Computed values

gaseous BI, name: boron monoiodide | ωB97M-V without VV10//ωB97X-D3(BJ) | total dipole moment: 1.33 D